Computed values

| Compound | Space group | Method | K0 [GPa] |
|---|---|---|---|
| BaNi2Zn | Pmma | r2SCAN | 44 |
| Hg24Cd7MoSe32 | Cm | r²SCAN+rVV10 | 49 |